Ge, doped with 10^19.8 cm⁻³ Ga, grown at 600 °C was studied in HSE (25% exact exchange in Si, 33% in Ge) defect energies with mass action (remark: an upper limit), where its log10 of the compensating charge density in cm⁻³ equals 12.